Calculated properties

- reaction Co(Cp)* → Co(cyclo[CCHCHCHCH])* + H* on Si-terminated CoSi2(111) precovered with 2.0 Co(Cp) per nm², 1.49 nm² cell: rev-vdW-DF2 (remark: this method puts whole depositions too far uphill) energy change of the surface reaction, each species adsorbed on its own 0.40 eV
- surface step WBr₅* + Si* ⟶ WBr₄* + SiBr* on tetragonal WSi₂(112) terminated by Si: optB88-vdW//rev-vdW-DF2 (remark: this method puts whole depositions too far uphill; the surface itself rearranges) energy change of the surface reaction, each species adsorbed on its own -0.13 eV
- clean Mo(110) surface, reaction SiMe2(nOct)(NMe2) → C12H28NSi* + H* (by C-H scission; SiMe2(nOct)(NMe2) = (dimethylamino)dimethyl(octyl)silane), 1.54 nm² cell: RPBE//r2SCAN+rVV10 (remark: not checked against measurements) reaction energy to the adsorbed products relative to the separated reactants (annealed surface) 0.39 eV
- amorphous HfO₂ film surface with an areal OH density of 6.7/nm², reaction Hf(NMe2)4 → HfC8H24N4(H)* (in which the surface's O-H bond parts, with what it took from the surface in brackets; Hf(NMe2)4 = tetrakis(dimethylamido)hafnium) at a full inhibitor layer of butylphosphonic acid (bound by BuPO3H2 + OH* → PC4H10O3* + H2O; 3.3 per nm²), less one molecule per cell,, 1.19 nm² cell: r2SCAN+rVV10 (remark: not checked against measurements; one patch of a glass that a learned potential made) reaction energy from the separated reactants to the adsorbed products -1.78 eV
- surface reaction CH₃N_ads → CH₃_ads + N_ads on NiSi(111), Ni/Si termination: optB88-vdW//rev-vdW-DF2 (remark: not checked against measurements) energy change of the surface reaction, each species adsorbed on its own -0.48 eV
- the reaction Al(CH3CH(CH2)CH3)3Cl* → Al(CH3CH(CH2)CH3)3* + Cl* on Al-terminated RuAl(100): RPBE//rev-vdW-DF2 (remark: this method puts whole depositions too far uphill) energy change of the surface reaction, each species adsorbed on its own 0.31 eV
- CH₂C* + O* -> CHC* + OH* on W (110): r2SCAN+rVV10//rev-vdW-DF2 (remark: not checked against measurements) energy change of the surface reaction, each species adsorbed on its own 0.09 eV
- reaction cyclo[CH2CH2CH2CH2CH2CH]* → cyclo[CH2CH2CH2CH2CHCH]* + H* on Si-terminated hexagonal MoSi2(10-11): r2SCAN+rVV10//rev-vdW-DF2 (remark: not checked against measurements) energy change of the surface reaction, each species adsorbed on its own -0.26 eV